Crystal	Space group	System	Theory	Remark	Result
beta-carborundum	-	Cl incorporated on the C sublattice, overall spin moment 1 μB when the defect charge is +2, 0 μB when it is +1	HISS	such values missed their lab check	E(q = +2, Req of q = +1) − E(q = +2, Req of q = +2) 0.13 eV; Huang–Rhys factor S for relaxation in charge state +2 from the geometry of charge state +1 1.3; ħΩ (charge +2, +2/+1 configuration coordinate) 71 meV; E(q = +1, Req of q = +2) − E(q = +1, Req of q = +1) 0.12 eV; Huang–Rhys factor S for relaxation in charge state +1 from the geometry of charge state +2 1.3; ħΩ (charge +1, +2/+1 configuration coordinate) 69 meV
Rh	Fm-3m	F-O pair (F off-centre on a vacant Rh site and interstitial O), 108-site supercell, 2.22 Å apart, sharing no host neighbours, F beside 3 Rh, O beside 3 Rh	PBEsol on rescaled r²SCAN geometries	not checked against measurements; may include binding to the vacancy beside F; the interaction reaches far, so further shells and periodic images may matter	pair binding energy (positive when binding is favorable) 1.349 eV
p(2×2)-reconstructed Si(100) slab (initially adsorbate-free, tilted dimers) with Br added at a surface density of 10.2 nm⁻²	-	recoil ejection of Br from the surface, topmost Br, bonded to 1 surface Si atom, initial velocity along the outward normal, 1.18 nm² supercell, T = 0 K	DFT-r2SCAN	-	pre-recoil Br–Si bond distance between the kicked species and the surface 2.22 Å; Bader partial charge on the recoil bromine atom before it is kicked -0.64 e
single iridium adatom at an A-type step, with its square microfacet, on Hf(0001)	-	-	transition-state theory on r²SCAN+rVV10 with PBEsol's prefactor	this method missed its lab check on barriers; the slab's magnetism may be an artefact	on-terrace surface-diffusion hopping rate per path at 25 °C 620000 s⁻¹; on-terrace surface-diffusion hopping rate per path at 100 °C 1.3e+07 s⁻¹; on-terrace surface-diffusion hopping rate per path at 250 °C 4.5e+08 s⁻¹; on-terrace surface-diffusion hopping rate per path at 400 °C 3.1e+09 s⁻¹
non-crystalline In–Ga–Zn oxide with [In]:[Ga]:[Zn] = 2:1:2	-	Zn atom (bonded to 4 O; 2.77 Å from the defect) at an O vacancy holding two H (charge +2; as one H on metal and a hydroxyl; the missing O was bonded to 2 In and 1 Zn; nearest metals In at 1.8 Å, Zn at 2.5 Å, Zn at 2.7 Å, In at 2.8 Å and Zn at 3.2 Å)	HSE06 on r²SCAN geometries	such values missed their lab check; a learned potential made the glass; the structure isn't a minimum in HSE06; includes a lasting rearrangement of the glass	⁶⁷Zn quadrupolar coupling constant C_Q -23.5 MHz
Si2Cl6 adsorbed on Si-terminated CoSi2(111) precovered with 16.1 Si per nm²	-	1.12 nm² cell	optB88-vdW//rev-vdW-DF2	the same calculation in rev-vdW-DF2 missed its lab check on clean surfaces	binding energy to the surface (negative if bound) -0.63 eV; adsorption energy penalty vs. the clean surface (positive = weaker binding) 0.02 eV
bixbyite scandium(III) oxide	-	pair made of Zr incorporated on the Sc sublattice and a H interstitial defect, charge 0, on the Sc site with 6 O at 2.08 to 2.16 Å, atom: Sc with 6 O at 2.07 to 2.22 Å and 1 H at 2.11 Å, 2.1 Å from the defect	PBEsol ΔSCF on r²SCAN geometries	such values missed their lab check, which had only other elements	Sc 2p binding energy shift with respect to the corresponding site in the pristine bulk -0.08 eV; Sc 2p core-level binding energy shift relative to the average over Sc sites in the perfect crystal -0.10 eV
amorphous HfO2 with 6.7 OH per nm², then modified (added HCl: 0.8 per nm²)	-	recoil ejection of H2O from the surface, T = 0 K, supercell area 1.19 nm², one trajectory following a 1.911 eV outward normal recoil of the whole H₂O species, with its O atom 0.73 Å deeper than the topmost atom and 1 O–Hf bond to the surface	r²SCAN molecular dynamics	may be off, as the trajectory didn't conserve energy well; a learned potential made the glass	m(H₂O) within the atomic spheres at t = 11.8 fs 0.00 μB; m(H₂O) within the atomic spheres at t = 26.8 fs 0.00 μB; m(H₂O) within the atomic spheres at t = 46.3 fs 0.00 μB; m(H₂O) within the atomic spheres at t = 68.8 fs 0.00 μB; m(H₂O) within the atomic spheres at t = 95.8 fs 0.00 μB; m(H₂O) within the atomic spheres at t = 127.3 fs 0.00 μB
Ta (tantalum metal)	#136	He at a vacancy trap site, minimum-energy site among the crystallographically distinct Ta positions	DFT-r2SCAN	not checked against measurements	log10 of the vacancy concentration per host atom required to trap 50% of the He at 100 °C -20.5; log10 of the vacancy concentration per host atom required to trap 50% of the He at 400 °C -11.5; log10 of the vacancy concentration per host atom required to trap 50% of the He at 800 °C -7.3
TaSi2	P6222	free-standing 0.87 nm diameter [0001] nanowire, 27 atoms per repeat, as Ta9Si18	RPBE on rescaled r²SCAN geometries	partly reconstructed from the ideal cut	maximum magnetic moment per atomic site 0.18 μB; lowest site magnetic moment (largest moment taken as positive) -0.01 μB; net total of the atom-resolved magnetic moments (27-atom cell) 0.40 μB
W-site Nb next to a Se-site F in an unsupported 2H-WSe₂ monolayer	-	-	DFT-HSE06	such sites, shapes and spins missed their lab check	spin magnetic moment per supercell, charge state 0 0.0 μB; distance from Nb to the nearest F atom, charge state q = 0 2.25 Å; QB(Nb) at q = 0 1.54 e; distance from F to the nearest W atom, charge state q = 0 2.20 Å; QB(F) at q = 0 -0.76 e; spin magnetic moment per supercell, charge state -1 1 μB
rutile titania	-	Cr incorporated on the Ti sublattice, charge 0, spin 1, about C2 symmetry, nucleus: O with 2 Ti at 1.90 to 2.01 Å and 1 Cr at 1.93 Å, 1.93 Å from the atom with the most spin, mean of 2 alike	PBEsol on HSE06 geometries	-	¹⁷O isotropic hyperfine coupling constant 2.11 MHz; axial component of the ¹⁷O hyperfine tensor, (A∥ − A_iso)/2 -2.22 MHz; CQ(¹⁷O) -2.37 MHz; atomic spin population (Voronoi partitioning) 0.013 electrons
the reaction RuF5* → RuF4* + F* on Al-terminated RuAl(100) precovered with 11.2 F per nm²	-	1.07 nm² cell	rev-vdW-DF2	this method missed its lab check on clean surfaces' barriers; the surface itself rearranges; the layer rearranges into a higher form than its reference, and a lower one may exist; any barrier to entering the layer is left out	apparent activation energy relative to the gas-phase reactant -4.43 eV
reaction Al(N(CH3)2)2I* → Al(N(CH3)2)I* + N(CH3)2* on Al/Cu-terminated η2-CuAl(001) (axes b < c < a)	-	-	r²SCAN+rVV10//rev-vdW-DF2	this method puts whole depositions too far uphill	ΔrE for separately adsorbed species 0.39 eV
GaMe3 adsorbed on Ge(110), with one H on each top Ge atom	-	non-dissociative adsorption, θ = 0.74 nm⁻²	r²SCAN+rVV10	not checked against measurements	ΔE_ads (negative means binding) -0.44 eV
TS2 for Si–N bond cleavage in Si(OH)₃–NHSiH₃ (silicon nitride cluster model) by HF₂⁻ in water	-	4 further explicit waters, etchant at 1 mol/L, associative path; at this point: H transfer	ωB97M-V/SMD//B3LYP-D4	-	Si–N(leaving group) Wiberg bond index 0.59; IAO net charge q(Si) of the central atom 1.88 e; IAO partial charge of the leaving nitrogen atom -1.07 e
gas-phase insertion SiH(N(CH3)2)3 + SiCl2 → CH3N(CH3)Si(N(CH3)2)(SiHCl2)N(CH3)CH3	-	-	transition-state theory with Eckart tunneling on PBE0-D3(BJ)//ωB97X-D3(BJ)	the same calculation in ωB97M-V missed its lab check on rates; may be far slower at low pressure	common logarithm of the high-pressure limiting rate coefficient in cm³ molecule⁻¹ s⁻¹ at 100 °C -16.9; common logarithm of the high-pressure limiting rate coefficient in cm³ molecule⁻¹ s⁻¹ at 200 °C -16.6; common logarithm of the high-pressure limiting rate coefficient in cm³ molecule⁻¹ s⁻¹ at 300 °C -16.3; common logarithm of the high-pressure limiting rate coefficient in cm³ molecule⁻¹ s⁻¹ at 400 °C -16.1
Dy2O3	Ia-3	interstitial Pt, with the pure elements as reservoirs	rev-vdW-DF2 with HSE06 band edges	a lower state may be missing; the guest's 4f shell is frozen; not checked against measurements	ΔHf (EF = E_VBM + Eg/2) 3.77 eV; defect charge state q (EF at midgap) 0.00 e
oxygen vacancy near the interface of (0001)-oriented GaN with Al₂O₃	-	interface 1, GaN (0001) (Ga face)/amorphous Al₂O₃, d = 2.7 Å into the Al₂O₃	DFT-HSE06	one site in one model; a metastable level; a nearby site is lower; a lower state of another sort isn't counted; the carrier is trapped on other atoms nearby; this method missed its lab check	trap energy ET − EV for the +1/0 transition, with respect to the GaN valence band 2.88 eV
α-cristobalite SiO₂(101) with 2.4 trimethylsilyl-capped oxygen atoms and 2.4 OH groups per nm²	-	band of the antisymmetric Si-C stretch of CH3 bonded to Si (mixed with the rock of CH3 bonded to Si; 3 modes per cell), 1.6 nm² per periodic cell	r²SCAN+rVV10	one of several forms of this termination	bond length averaged over the stretching bonds 1.860 Å; Cartesian harmonic force constant k coupling the two atoms along their bond 15.2 eV/Å²
B1 magnesia	-	pair made of Li incorporated on the Mg sublattice and a Mg vacancy defect, charge -1, spin 1, about C2v symmetry, nucleus: Li with 6 O at 2.08 to 2.24 Å, part of the defect, 2.22 Å from the atom with the most spin	DFT-HSE06	-	⁷Li principal hyperfine coupling constant of smallest magnitude 0.10 MHz; ⁷Li A-tensor eigenvalue with the second-largest absolute value -0.48 MHz; ⁷Li A-tensor eigenvalue with the largest absolute value -3.46 MHz
amorphous Ga-Zn-O with Ga:Zn = 2:1	-	O atom (bonded to 2 Ga and 1 Zn; 3.42 Å from the defect) at an O vacancy (charge 0; the missing O was bonded to 2 Ga and 1 Zn; nearest metals Ga at 1.5 Å, Ga at 1.7 Å, Zn at 2.6 Å, Zn at 3.2 Å and Ga at 3.6 Å)	DFT-r2SCAN	such values missed their lab check; a learned potential made the glass	¹⁷O quadrupole coupling C_Q (eQV_zz/h) 5.30 MHz; electric-field-gradient (EFG) asymmetry η 0.58
wurtzite GaN	P63mc	Cd on Ga's site next to Mn on Ga's site, charge +1, spin 1, about Cs symmetry, nucleus: Ga with 4 N at 1.93 to 2.04 Å, 3.18 Å from the atom with the most spin	DFT-HSE06	the isotropic part lacks core polarization	gallium-69 contact hyperfine constant 24.7 MHz; ⁶⁹Ga anisotropic hyperfine parameter b (A∥ = a + 2b) 1.43 MHz
interstitial N near the interface of SiO2 on Si3N4	-	1.2 Å into the amorphous SiO2 from interface 1, bonded to 1 N at charge +3, bonded to 3 Si at charge -3	HISS	one site in one model; shallow levels aren't counted; includes a wider rearrangement of the stack; its rebonding leaves an atom further out short of a bond; the defect moves or rebonds away from this site; its depth differs with its charge	most stable defect charge state with the Fermi energy at the amorphous Si₃N₄ valence-band edge 2 e; thermodynamically stable charge state for EF at the a-Si₃N₄ CBM -3 e